DFT results

| Compound | Symmetry | Method | Remark | Highest zone-center phonon [cm⁻¹] |
|---|---|---|---|---|
| InGaSbBi | R3m | PET-MAD-S 1.6 (machine-learned potential) | without LO-TO splitting | 187 |